Relaxed structures from a DFT study of As substituting for Si at the Σ3 (112)[1-10] symmetric tilt grain boundary in diamond-cubic Si

They can include metastable forms and reference structures, such as a clean host or a free molecule. Learned potentials proposed many of the starting structures, and made any amorphous part.

A periodic cell (AsSi223, net moment 0.3 μB), relaxed in r2SCAN:
224
Lattice="11.549 9.4297 0 -3.8497 9.4297 0 0 0 31.8957" pbc="T T T"
Si -2.779 10.25 0.084
Si 0.859 10.246 0.082
Si 4.921 10.249 0.085
Si 8.558 10.246 0.083
Si 2.888 11.465 0.442
Si 10.587 11.466 0.442
Si -0.959 11.702 0.494
Si 6.741 11.702 0.494
Si 0.896 6.318 1.68
Si 4.881 6.319 1.675
Si -2.186 8.614 1.719
Si 0.268 8.615 1.728
Si 5.513 8.614 1.719
Si 7.968 8.615 1.729
Si 4.745 15.747 1.681
Si 8.73 15.748 1.676
Si -0.964 2.991 2.67
Si 2.891 3.178 2.692
Si 2.89 5.577 2.736
Si 2.885 12.421 2.67
Si 6.741 12.607 2.692
Si 6.74 15.006 2.737
Si -0.964 5.372 2.776
Si 2.886 14.801 2.776
Si 0.99 2.332 3.811
Si 0.937 11.761 3.825
Si 4.839 11.762 3.812
Si 8.637 11.761 3.825
Si -2.808 9.406 3.863
Si 0.88 9.405 3.885
Si 4.891 9.406 3.863
Si 8.579 9.404 3.886
Si 2.896 8.631 4.904
Si 6.746 18.06 4.905
Si -0.966 6.218 4.992
Si 6.733 6.219 4.992
Si 2.891 6.274 4.979
Si 6.742 15.703 4.98
Si -0.977 8.589 5.081
Si 6.723 8.589 5.081
Si 0.967 3.114 6.023
Si 0.959 12.538 6.043
Si 4.817 12.545 6.023
Si 8.659 12.538 6.043
Si 0.972 5.466 6.09
Si 4.803 5.463 6.104
Si 4.822 14.897 6.09
Si 8.654 14.893 6.105
Si -0.95 2.332 7.131
Si -0.972 11.747 7.137
Si 6.728 11.748 7.136
Si 2.897 11.764 7.131
Si 2.909 9.403 7.17
Si 10.608 9.401 7.171
Si -0.981 9.387 7.284
Si 6.718 9.388 7.283
Si 4.807 6.239 8.334
Si 0.971 6.251 8.313
Si 0.987 8.601 8.293
Si 8.686 8.602 8.295
Si 4.82 15.682 8.312
Si 8.66 15.668 8.336
Si -2.908 8.588 8.394
Si 4.791 8.589 8.393
Si -0.942 3.116 9.34
Si 2.873 3.114 9.342
Si 2.904 12.549 9.34
Si 6.724 12.545 9.34
Si -0.947 5.482 9.449
Si 2.899 14.917 9.446
Si 2.879 5.479 9.457
Si 6.729 14.91 9.455
Si 0.965 2.261 10.419
Si 0.965 11.732 10.366
Si 4.812 11.693 10.413
Si 8.666 11.733 10.364
Si 0.982 9.389 10.501
Si 8.68 9.391 10.503
Si -2.894 9.357 10.659
Si 4.805 9.36 10.657
Si -0.924 6.28 11.694
Si 2.856 6.286 11.698
Si 6.773 6.288 11.689
Si -0.883 8.642 11.747
Si 6.706 15.719 11.694
Si 2.82 8.65 11.778
Si 6.814 8.652 11.755
Si 10.518 8.653 11.781
Si 0.964 12.614 12.497
Si 8.664 12.618 12.492
Si 0.967 2.99 12.609
Si 4.815 12.427 12.597
Si 0.972 5.35 12.746
Si 4.814 5.505 12.712
Si 4.814 14.787 12.733
Si 8.663 14.937 12.71
Si -0.878 11.835 13.726
Si 2.813 11.852 13.716
Si 6.817 11.857 13.718
Si 10.507 11.853 13.721
Si -0.263 9.55 13.906
Si 2.198 9.564 13.922
Si 7.426 9.567 13.915
Si 9.89 9.566 13.925
Si 0.961 5.269 15.09
Si 4.832 5.433 15.066
Si 4.816 14.708 15.071
Si 8.659 14.859 15.059
Si 2.95 4.04 15.435
Si -1.016 4.029 15.47
Si 2.849 13.453 15.465
Si 6.784 13.456 15.472
Si -0.865 8.588 16.006
Si 2.786 8.6 16.024
Si 6.844 8.614 16.03
Si 10.476 8.609 16.033
Si 0.957 7.157 16.444
Si 8.657 7.155 16.444
Si -2.896 7.386 16.391
Si 4.818 7.394 16.388
Si -1.049 3.111 17.618
As 2.933 3.094 17.636
Si 2.825 12.527 17.609
Si 6.799 12.539 17.626
Si -0.208 10.157 17.665
Si 2.217 10.228 17.667
Si 7.428 10.244 17.678
Si 9.882 10.242 17.669
Si 0.938 6.302 18.647
Si 4.804 6.443 18.613
Si 4.804 15.683 18.641
Si 8.658 15.87 18.62
Si 0.876 3.931 18.724
Si 4.851 4.066 18.733
Si 4.806 13.285 18.687
Si 8.655 13.489 18.727
Si -0.956 7.128 19.779
Si 2.856 7.102 19.766
Si 6.757 7.094 19.774
Si -0.889 9.476 19.84
Si 2.822 9.452 19.816
Si 6.815 9.453 19.834
Si 10.505 9.457 19.813
Si 6.704 16.53 19.761
Si 0.944 0.821 20.853
Si 0.945 3.17 20.94
Si 4.807 10.231 20.863
Si 0.953 12.633 20.945
Si 4.806 12.586 20.929
Si 8.659 12.639 20.939
Si 0.979 10.268 21.027
Si 8.672 10.269 21.03
Si -0.968 3.98 22.05
Si 2.871 3.969 22.039
Si -0.967 6.336 21.992
Si 2.88 6.319 21.976
Si 6.736 6.322 21.992
Si 2.892 13.399 22.045
Si 6.723 13.396 22.038
Si 6.729 15.747 21.972
Si 0.966 7.116 23.085
Si 4.799 7.098 23.08
Si 8.667 7.114 23.085
Si -2.913 9.467 23.117
Si 4.791 9.458 23.127
Si 8.644 16.537 23.078
Si 0.98 9.474 23.231
Si 8.679 9.473 23.232
Si -0.989 10.26 24.239
Si 6.713 10.259 24.246
Si -0.963 3.198 24.279
Si 2.877 3.179 24.259
Si 2.907 10.272 24.343
Si 10.604 10.277 24.339
Si 2.886 12.62 24.277
Si 6.728 12.609 24.259
Si 0.973 6.316 25.288
Si 4.793 6.31 25.287
Si 4.824 15.745 25.288
Si 8.642 15.744 25.284
Si 4.797 3.944 25.392
Si 0.968 3.953 25.401
Si 4.817 13.38 25.398
Si 8.646 13.378 25.393
Si -0.969 7.128 26.31
Si 6.732 7.127 26.312
Si 2.885 7.167 26.36
Si -0.982 9.47 26.45
Si 6.734 16.6 26.359
Si 6.72 9.469 26.453
Si 2.894 9.499 26.606
Si 10.593 9.502 26.604
Si 0.991 3.141 27.64
Si 0.927 12.569 27.635
Si 4.841 12.57 27.639
Si 8.626 12.571 27.635
Si -2.82 10.207 27.727
Si 0.883 10.205 27.703
Si 4.88 10.206 27.728
Si 8.584 10.207 27.704
Si -0.965 6.242 28.438
Si 6.735 6.241 28.439
Si 2.886 6.431 28.544
Si 6.735 15.862 28.544
Si -0.966 3.922 28.657
Si 2.885 4.071 28.68
Si 2.884 13.351 28.658
Si 6.734 13.502 28.679
Si -2.811 7.003 29.666
Si 0.884 7.002 29.665
Si 4.888 7.003 29.667
Si 4.733 16.432 29.666
Si -2.194 9.291 29.872
Si 0.27 9.291 29.864
Si 5.506 9.291 29.873
Si 7.97 9.292 29.865
Si -0.963 3.998 31.008
Si 2.887 4.15 31.017
Si 2.887 13.427 31.008
Si 6.736 13.58 31.017
Si 0.916 5.399 31.42
Si 4.858 5.398 31.418
Si 4.765 14.829 31.421
Si 8.707 14.828 31.418

A periodic cell (AsSi223, net moment 1 μB), relaxed in r2SCAN:
224
Lattice="11.549 9.4297 0 -3.8497 9.4297 0 0 0 31.8957" pbc="T T T"
Si -2.778 10.246 0.085
Si 0.859 10.243 0.082
Si 4.92 10.246 0.084
Si 8.558 10.243 0.082
Si 2.887 11.463 0.442
Si 10.587 11.462 0.442
Si -0.958 11.699 0.494
Si 6.74 11.699 0.494
Si 0.895 6.316 1.68
Si 4.88 6.317 1.676
Si -2.186 8.612 1.72
Si 0.268 8.613 1.729
Si 5.513 8.612 1.72
Si 7.967 8.613 1.728
Si 4.744 15.745 1.679
Si 8.73 15.746 1.676
Si -0.965 2.99 2.669
Si 2.89 3.176 2.692
Si 2.889 5.575 2.736
Si 2.884 12.42 2.67
Si 6.739 12.606 2.691
Si 6.738 15.005 2.736
Si -0.964 5.37 2.776
Si 2.885 14.8 2.776
Si 0.989 2.331 3.811
Si 0.936 11.761 3.825
Si 4.838 11.762 3.812
Si 8.635 11.76 3.823
Si -2.809 9.405 3.864
Si 0.879 9.404 3.886
Si 4.89 9.406 3.863
Si 8.578 9.404 3.885
Si 2.895 8.632 4.905
Si 6.744 18.061 4.905
Si -0.966 6.218 4.993
Si 6.732 6.219 4.992
Si 2.89 6.275 4.979
Si 6.738 15.704 4.979
Si -0.977 8.589 5.082
Si 6.722 8.589 5.081
Si 0.966 3.114 6.022
Si 0.957 12.54 6.043
Si 4.816 12.546 6.023
Si 8.656 12.54 6.039
Si 0.972 5.466 6.091
Si 4.802 5.465 6.104
Si 4.819 14.898 6.092
Si 8.651 14.895 6.102
Si -0.955 2.335 7.127
Si -0.973 11.748 7.137
Si 6.727 11.75 7.135
Si 2.896 11.766 7.13
Si 2.907 9.405 7.171
Si 10.606 9.404 7.171
Si -0.983 9.388 7.284
Si 6.717 9.39 7.283
Si 4.806 6.244 8.334
Si 0.969 6.25 8.314
Si 0.986 8.601 8.294
Si 8.684 8.605 8.296
Si 4.818 15.684 8.315
Si 8.655 15.673 8.331
Si -2.911 8.593 8.394
Si 4.79 8.594 8.393
Si -0.95 3.121 9.334
Si 2.871 3.115 9.342
Si 6.724 12.549 9.338
Si 2.903 12.553 9.339
Si -0.955 5.487 9.443
Si 2.893 14.92 9.449
Si 2.882 5.479 9.457
Si 6.728 14.914 9.455
Si 0.956 2.267 10.409
Si 0.965 11.729 10.357
Si 4.813 11.7 10.41
Si 8.663 11.738 10.365
Si 0.979 9.388 10.502
Si 8.678 9.396 10.504
Si -2.899 9.365 10.658
Si 4.804 9.368 10.656
Si -0.935 6.293 11.684
Si 2.846 6.298 11.7
Si 6.777 6.303 11.695
Si 6.709 15.726 11.693
Si -0.887 8.656 11.753
Si 2.82 8.66 11.781
Si 6.81 8.667 11.759
Si 10.514 8.66 11.782
Si 0.96 12.593 12.498
Si 8.662 12.628 12.491
Si 0.956 3.004 12.593
Si 4.814 12.437 12.593
Si 0.955 5.363 12.731
Si 4.812 5.481 12.663
Si 4.816 14.795 12.732
Si 8.662 14.945 12.713
Si 2.949 2.41 13.706
Si 2.82 11.847 13.708
Si 6.814 11.873 13.717
Si 10.506 11.867 13.719
Si -0.273 9.554 13.914
Si 2.187 9.565 13.92
Si 7.428 9.586 13.915
Si 9.892 9.578 13.927
Si 0.948 5.288 15.066
As 4.809 5.436 15.078
Si 4.823 14.722 15.066
Si 8.661 14.869 15.062
Si -1.014 4.037 15.471
Si 2.861 3.976 15.465
Si 2.91 13.414 15.464
Si 6.785 13.468 15.472
Si -0.861 8.613 16.032
Si 2.766 8.626 16.032
Si 6.85 8.638 16.03
Si 10.477 8.618 16.035
Si 0.959 7.158 16.449
Si 8.655 7.165 16.448
Si -2.891 7.397 16.391
Si 4.813 7.483 16.442
Si -1.029 3.12 17.623
Si 2.945 3.11 17.63
Si 2.822 12.541 17.624
Si 6.802 12.552 17.626
Si -0.274 10.244 17.68
Si 2.174 10.252 17.672
Si 7.438 10.258 17.684
Si 9.891 10.255 17.672
Si 0.958 6.256 18.646
Si 4.813 6.456 18.628
Si 4.807 15.687 18.644
Si 8.663 15.872 18.619
Si 0.957 3.86 18.683
Si 4.81 4.069 18.71
Si 4.809 13.289 18.683
Si 8.663 13.493 18.723
Si -0.939 7.103 19.774
Si 2.856 7.107 19.762
Si 6.765 7.107 19.775
Si -0.883 9.459 19.837
Si 2.808 9.461 19.812
Si 6.819 9.462 19.835
Si 10.509 9.457 19.814
Si 6.711 16.532 19.76
Si 0.952 0.799 20.856
Si 0.958 3.157 20.926
Si 4.803 10.232 20.853
Si 0.964 12.646 20.933
Si 4.808 12.588 20.926
Si 8.666 12.643 20.938
Si 0.974 10.277 21.027
Si 8.677 10.275 21.03
Si -0.954 3.967 22.05
Si 2.877 3.965 22.033
Si -0.959 6.321 21.991
Si 2.881 6.317 21.971
Si 6.741 6.322 21.99
Si 2.894 13.397 22.047
Si 6.727 13.393 22.036
Si 6.732 15.745 21.97
Si 0.971 7.113 23.084
Si 4.801 7.096 23.077
Si 8.671 7.112 23.084
Si -2.91 9.455 23.121
Si 4.791 9.456 23.119
Si 8.651 16.525 23.077
Si 0.981 9.473 23.229
Si 8.681 9.472 23.231
Si -0.987 10.257 24.242
Si 6.713 10.255 24.242
Si -0.958 3.188 24.279
Si 2.88 3.177 24.256
Si 2.908 10.268 24.341
Si 10.608 10.268 24.343
Si 2.891 12.618 24.276
Si 6.729 12.605 24.257
Si 0.976 6.312 25.287
Si 4.795 6.307 25.284
Si 4.826 15.741 25.288
Si 8.645 15.736 25.284
Si 0.971 3.947 25.4
Si 4.801 3.939 25.39
Si 4.82 13.376 25.4
Si 8.65 13.368 25.392
Si -0.967 7.122 26.31
Si 6.733 7.122 26.311
Si 2.887 7.163 26.359
Si 6.737 16.592 26.36
Si -0.98 9.464 26.45
Si 6.719 9.464 26.45
Si 2.896 9.495 26.605
Si 10.595 9.494 26.606
Si 0.994 3.136 27.64
Si 0.929 12.565 27.634
Si 4.843 12.566 27.641
Si 8.628 12.564 27.635
Si -2.818 10.202 27.728
Si 0.885 10.2 27.703
Si 4.881 10.202 27.727
Si 8.585 10.2 27.704
Si -0.964 6.236 28.439
Si 6.735 6.236 28.439
Si 2.887 6.426 28.544
Si 6.737 15.856 28.545
Si -0.964 3.917 28.658
Si 2.887 4.066 28.68
Si 2.885 13.346 28.658
Si 6.737 13.496 28.68
Si -2.81 6.998 29.667
Si 0.885 6.997 29.665
Si 4.889 6.998 29.667
Si 4.734 16.427 29.665
Si -2.193 9.287 29.873
Si 0.272 9.287 29.864
Si 5.506 9.286 29.873
Si 7.97 9.287 29.864
Si -0.962 3.994 31.009
Si 2.888 4.147 31.017
Si 2.887 13.423 31.009
Si 6.737 13.576 31.018
Si 0.917 5.395 31.42
Si 4.858 5.395 31.419
Si 4.766 14.825 31.42
Si 8.708 14.824 31.42

A periodic cell (AsSi223, net moment 0.3 μB), relaxed in r2SCAN:
224
Lattice="11.549 9.4297 0 -3.8497 9.4297 0 0 0 31.8957" pbc="T T T"
Si 0.859 10.248 0.08
Si 8.558 10.249 0.081
Si -2.779 10.252 0.083
Si 4.92 10.252 0.083
Si 2.887 11.468 0.44
Si 10.587 11.468 0.44
Si -0.959 11.704 0.492
Si 6.74 11.704 0.493
Si 0.895 6.32 1.678
Si 4.88 6.321 1.674
Si -2.187 8.616 1.717
Si 0.268 8.618 1.726
Si 5.513 8.616 1.717
Si 7.967 8.618 1.726
Si 4.744 15.75 1.678
Si 8.73 15.751 1.674
Si -0.965 2.993 2.668
Si 2.89 3.18 2.69
Si 2.889 5.579 2.734
Si 2.884 12.423 2.668
Si 6.74 12.61 2.69
Si 6.739 15.009 2.734
Si -0.964 5.374 2.774
Si 2.885 14.803 2.773
Si 0.989 2.334 3.809
Si 0.936 11.762 3.822
Si 4.838 11.764 3.809
Si 8.635 11.763 3.822
Si -2.809 9.408 3.861
Si 0.879 9.406 3.883
Si 4.89 9.408 3.861
Si 8.578 9.407 3.883
Si 2.895 8.633 4.902
Si 6.745 18.063 4.903
Si -0.967 6.22 4.99
Si 6.732 6.22 4.989
Si 2.89 6.276 4.977
Si 6.74 15.706 4.976
Si -0.977 8.59 5.079
Si 6.722 8.59 5.078
Si 0.967 3.115 6.021
Si 0.958 12.539 6.04
Si 4.816 12.545 6.02
Si 8.657 12.54 6.04
Si 0.972 5.467 6.087
Si 4.802 5.464 6.1
Si 4.821 14.898 6.086
Si 8.652 14.895 6.101
Si -0.953 2.335 7.127
Si -0.972 11.747 7.135
Si 6.726 11.748 7.134
Si 2.897 11.764 7.128
Si 2.907 9.404 7.169
Si 10.607 9.404 7.169
Si -0.982 9.387 7.281
Si 6.717 9.388 7.28
Si 4.807 6.239 8.329
Si 0.97 6.25 8.309
Si 0.986 8.6 8.292
Si 8.685 8.602 8.291
Si 4.819 15.682 8.308
Si 8.655 15.67 8.33
Si -2.91 8.59 8.391
Si 4.79 8.589 8.389
Si -0.947 3.12 9.335
Si 2.874 3.112 9.341
Si 2.903 12.549 9.336
Si 6.722 12.544 9.338
Si -0.952 5.487 9.442
Si 2.898 14.916 9.442
Si 2.879 5.477 9.452
Si 6.726 14.909 9.452
Si 0.961 2.262 10.411
Si 0.967 11.73 10.365
Si 4.811 11.691 10.41
Si 8.664 11.732 10.361
Si 0.98 9.387 10.501
Si 8.679 9.39 10.5
Si -2.899 9.359 10.656
Si 4.804 9.359 10.652
Si -0.932 6.287 11.686
Si 2.858 6.28 11.694
Si 6.771 6.287 11.685
Si 6.703 15.714 11.692
Si 2.821 8.644 11.771
Si 10.515 8.649 11.778
Si -0.888 8.65 11.752
Si 6.813 8.651 11.751
Si 0.968 12.607 12.497
Si 8.661 12.615 12.489
Si 0.958 2.994 12.597
Si 4.813 12.42 12.596
Si 0.96 5.355 12.73
Si 4.818 5.498 12.709
Si 4.81 14.782 12.733
Si 8.661 14.934 12.71
Si 2.962 2.423 13.717
Si 2.817 11.833 13.724
Si 6.814 11.85 13.716
Si 10.504 11.849 13.718
Si 2.187 9.546 13.915
Si -0.275 9.562 13.913
Si 7.426 9.56 13.91
Si 9.889 9.562 13.922
Si 0.95 5.265 15.067
Si 4.819 5.412 15.058
Si 4.813 14.701 15.071
Si 8.656 14.854 15.059
Si -1.02 4.018 15.471
Si 2.929 4.027 15.47
Si 2.848 13.446 15.468
Si 6.781 13.451 15.471
Si 2.782 8.517 15.983
Si -0.866 8.601 16.024
Si 6.843 8.608 16.024
Si 10.473 8.606 16.031
Si 0.939 7.134 16.449
Si 8.657 7.149 16.442
Si -2.898 7.383 16.392
Si 4.831 7.365 16.388
Si -1.038 3.108 17.625
Si 2.945 3.121 17.629
Si 6.806 12.537 17.626
Si -0.344 10.24 17.687
Si 7.427 10.24 17.673
Si 9.882 10.242 17.667
As 2.192 10.253 17.656
Si 2.829 12.635 17.657
Si 0.95 6.246 18.647
Si 4.806 6.441 18.617
Si 4.811 15.692 18.642
Si 8.657 15.866 18.62
Si 0.948 3.854 18.69
Si 4.792 4.066 18.741
Si 4.833 13.302 18.701
Si 8.658 13.486 18.726
Si 2.852 7.106 19.749
Si -0.946 7.096 19.776
Si 6.759 7.096 19.773
Si -0.896 9.45 19.85
Si 6.82 9.452 19.831
Si 10.508 9.46 19.812
Si 6.71 16.538 19.765
Si 2.802 9.452 19.873
Si 0.945 0.807 20.864
Si 0.958 3.161 20.934
Si 4.814 10.241 20.854
Si 4.811 12.593 20.936
Si 8.661 12.641 20.941
Si 0.955 10.293 21.033
Si 8.672 10.272 21.03
Si 0.957 12.653 20.951
Si 2.87 3.981 22.04
Si -0.964 6.321 21.993
Si 2.878 6.335 21.969
Si 6.739 6.325 21.993
Si 6.729 13.4 22.044
Si 6.731 15.751 21.974
Si -0.959 3.968 22.052
Si 2.894 13.402 22.053
Si 0.965 7.12 23.082
Si 4.8 7.103 23.075
Si 8.669 7.116 23.085
Si -2.912 9.461 23.126
Si 4.788 9.461 23.119
Si 8.648 16.53 23.079
Si 0.977 9.477 23.233
Si 8.679 9.475 23.232
Si -0.991 10.27 24.242
Si 6.712 10.265 24.242
Si -0.96 3.193 24.281
Si 2.876 3.189 24.26
Si 2.906 10.276 24.338
Si 10.605 10.274 24.345
Si 2.89 12.625 24.282
Si 6.73 12.613 24.263
Si 0.974 6.321 25.287
Si 4.793 6.315 25.283
Si 4.824 15.747 25.288
Si 8.644 15.743 25.287
Si 4.799 3.949 25.392
Si 0.967 3.955 25.402
Si 4.819 13.383 25.403
Si 8.65 13.377 25.394
Si -0.968 7.133 26.31
Si 6.731 7.13 26.309
Si 2.885 7.171 26.358
Si -0.98 9.475 26.449
Si 6.736 16.599 26.36
Si 6.718 9.472 26.45
Si 2.894 9.502 26.603
Si 10.593 9.501 26.607
Si 0.992 3.144 27.641
Si 0.928 12.573 27.634
Si 4.842 12.572 27.642
Si 8.628 12.571 27.636
Si -2.819 10.21 27.726
Si 0.885 10.21 27.702
Si 4.879 10.209 27.727
Si 8.583 10.207 27.703
Si -0.964 6.244 28.437
Si 6.734 6.244 28.437
Si 2.886 6.434 28.543
Si 6.736 15.863 28.544
Si -0.965 3.925 28.658
Si 2.886 4.074 28.679
Si 2.884 13.354 28.657
Si 6.736 13.503 28.68
Si -2.811 7.005 29.665
Si 0.884 7.004 29.664
Si 4.888 7.005 29.665
Si 4.733 16.434 29.664
Si -2.193 9.293 29.871
Si 0.271 9.294 29.862
Si 5.505 9.293 29.872
Si 7.969 9.293 29.864
Si -0.963 4 31.008
Si 2.887 4.153 31.016
Si 2.886 13.43 31.007
Si 6.737 13.583 31.017
Si 0.916 5.402 31.419
Si 4.858 5.401 31.417
Si 4.765 14.831 31.418
Si 8.707 14.831 31.418

A periodic cell (AsSi223, net moment 0.3 μB), relaxed in r2SCAN:
224
Lattice="11.549 9.4297 0 -3.8497 9.4297 0 0 0 31.8957" pbc="T T T"
Si 0.859 10.248 0.08
Si 8.559 10.248 0.082
Si -2.779 10.251 0.082
Si 4.921 10.251 0.083
Si 2.888 11.467 0.44
Si 10.588 11.467 0.44
Si -0.958 11.703 0.492
Si 6.742 11.704 0.492
Si 0.895 6.32 1.677
Si 4.88 6.32 1.673
Si -2.187 8.616 1.717
Si 0.268 8.617 1.725
Si 5.513 8.615 1.717
Si 7.967 8.617 1.726
Si 4.745 15.749 1.678
Si 8.73 15.75 1.674
Si -0.965 2.993 2.668
Si 2.889 3.179 2.689
Si 2.889 5.578 2.733
Si 2.884 12.423 2.668
Si 6.739 12.609 2.69
Si 6.739 15.008 2.734
Si -0.964 5.373 2.773
Si 2.885 14.803 2.773
Si 0.988 2.333 3.809
Si 0.935 11.762 3.821
Si 4.838 11.763 3.809
Si 8.635 11.762 3.822
Si -2.81 9.408 3.86
Si 0.878 9.406 3.883
Si 4.889 9.408 3.86
Si 8.577 9.406 3.883
Si 2.894 8.633 4.901
Si 6.743 18.062 4.902
Si -0.968 6.22 4.989
Si 6.731 6.22 4.989
Si 2.889 6.276 4.976
Si 6.739 15.705 4.976
Si -0.978 8.59 5.078
Si 6.72 8.59 5.078
Si 0.965 3.115 6.02
Si 0.956 12.539 6.039
Si 4.814 12.545 6.02
Si 8.656 12.539 6.039
Si 0.97 5.467 6.086
Si 4.801 5.464 6.1
Si 4.819 14.897 6.086
Si 8.651 14.894 6.1
Si -0.974 11.748 7.134
Si 6.725 11.748 7.134
Si 2.894 11.764 7.126
Si 10.594 11.764 7.127
Si 2.906 9.404 7.167
Si 10.604 9.403 7.167
Si -0.984 9.387 7.281
Si 6.714 9.388 7.28
Si 4.804 6.24 8.329
Si 0.967 6.251 8.308
Si 0.984 8.601 8.291
Si 8.682 8.602 8.291
Si 4.816 15.681 8.308
Si 8.653 15.669 8.329
Si -2.913 8.589 8.389
Si 4.787 8.589 8.39
Si -0.949 3.118 9.335
Si 2.87 3.113 9.339
Si 2.899 12.548 9.334
Si 6.72 12.545 9.338
Si -0.955 5.485 9.441
Si 2.894 14.915 9.442
Si 2.876 5.479 9.451
Si 6.724 14.91 9.451
Si 0.959 2.262 10.411
Si 0.962 11.731 10.363
Si 4.807 11.692 10.408
Si 8.661 11.731 10.361
Si 0.978 9.388 10.499
Si 8.674 9.389 10.5
Si -2.902 9.359 10.652
Si 4.801 9.36 10.655
Si -0.934 6.283 11.686
Si 2.853 6.284 11.692
Si 6.765 6.284 11.686
Si -0.891 8.647 11.743
Si 6.7 15.717 11.692
Si 2.816 8.648 11.776
Si 6.809 8.649 11.752
Si 10.513 8.651 11.776
Si 0.957 12.608 12.494
Si 8.656 12.614 12.49
Si 0.957 2.991 12.598
Si 4.808 12.424 12.593
Si 0.96 5.353 12.731
Si 4.808 5.5 12.71
Si 4.807 14.784 12.732
Si 8.657 14.934 12.708
Si -0.891 11.837 13.72
Si 2.807 11.849 13.717
Si 6.807 11.847 13.714
Si 10.502 11.853 13.719
Si -0.271 9.547 13.903
Si 2.191 9.562 13.92
Si 7.422 9.559 13.913
Si 9.886 9.564 13.92
Si 0.964 5.263 15.067
Si 4.809 5.421 15.06
Si 4.808 14.702 15.069
Si 8.649 14.845 15.056
Si -1.015 4.028 15.472
Si 2.934 4.016 15.47
Si 6.772 13.443 15.47
Si 2.838 13.453 15.467
Si -0.869 8.521 15.975
Si 2.778 8.597 16.024
Si 6.839 8.607 16.029
Si 10.469 8.607 16.028
Si 0.97 7.133 16.446
Si 8.654 7.149 16.443
Si -2.914 7.367 16.388
Si 4.815 7.381 16.391
Si -1.042 3.11 17.624
Si 6.798 12.534 17.627
Si 2.822 12.55 17.624
Si 2.939 3.204 17.66
Si 2.255 10.241 17.676
Si 7.427 10.239 17.677
Si 9.882 10.243 17.665
As -0.279 10.251 17.665
Si 0.95 6.254 18.644
Si 4.822 6.443 18.62
Si 4.81 15.685 18.643
Si 8.656 15.863 18.617
Si 0.93 3.87 18.701
Si 4.827 4.065 18.741
Si 4.812 13.287 18.689
Si 8.655 13.486 18.725
Si -0.946 7.11 19.764
Si 2.861 7.088 19.76
Si 6.768 7.104 19.779
Si 2.82 9.443 19.825
Si 6.825 9.457 19.838
Si 10.505 9.457 19.809
Si 6.708 16.533 19.762
Si -0.883 9.456 19.899
Si 0.939 0.818 20.855
Si 0.953 3.167 20.937
Si 4.811 10.228 20.862
Si 4.807 12.585 20.931
Si 8.665 12.644 20.941
Si 0.993 10.287 21.034
Si 8.679 10.277 21.032
Si 0.972 12.649 20.951
Si 2.878 3.969 22.041
Si -0.961 6.339 21.987
Si 2.886 6.319 21.976
Si 6.745 6.327 21.995
Si 6.727 13.396 22.038
Si 6.731 15.747 21.971
Si -0.959 3.98 22.051
Si 2.902 13.404 22.059
Si -2.899 7.102 23.075
Si 0.972 7.118 23.082
Si 4.805 7.099 23.08
Si 8.674 7.118 23.086
Si -2.906 9.461 23.119
Si 4.796 9.458 23.127
Si 0.986 9.474 23.233
Si 8.685 9.478 23.233
Si -0.984 10.262 24.238
Si 6.718 10.263 24.246
Si -0.958 3.2 24.28
Si 2.882 3.183 24.261
Si 2.914 10.275 24.345
Si 10.61 10.281 24.342
Si 2.896 12.623 24.285
Si 6.731 12.612 24.259
Si 0.978 6.319 25.286
Si 4.799 6.312 25.286
Si 4.829 15.748 25.289
Si 8.646 15.745 25.284
Si 4.803 3.945 25.394
Si 0.972 3.955 25.401
Si 4.824 13.382 25.404
Si 8.651 13.378 25.392
Si -0.965 7.13 26.309
Si 6.737 7.129 26.312
Si 2.89 7.169 26.358
Si -0.977 9.472 26.448
Si 6.739 16.602 26.359
Si 6.723 9.47 26.453
Si 2.898 9.5 26.607
Si 10.597 9.504 26.604
Si 0.995 3.143 27.64
Si 0.931 12.57 27.636
Si 4.846 12.571 27.642
Si 8.63 12.572 27.635
Si -2.815 10.21 27.725
Si 0.887 10.207 27.702
Si 4.884 10.207 27.728
Si 8.588 10.208 27.704
Si -0.962 6.243 28.437
Si 6.738 6.242 28.438
Si 2.889 6.433 28.543
Si 6.739 15.863 28.543
Si -0.963 3.924 28.657
Si 2.889 4.073 28.679
Si 2.888 13.353 28.658
Si 6.739 13.503 28.68
Si -2.808 7.004 29.665
Si 0.886 7.003 29.664
Si 4.891 7.004 29.665
Si 4.736 16.433 29.665
Si -2.191 9.293 29.87
Si 0.273 9.293 29.862
Si 5.509 9.291 29.872
Si 7.973 9.293 29.864
Si -0.962 3.999 31.007
Si 2.888 4.152 31.016
Si 2.889 13.429 31.008
Si 6.739 13.582 31.017
Si 0.917 5.401 31.418
Si 4.859 5.399 31.417
Si 4.767 14.83 31.419
Si 8.709 14.83 31.417
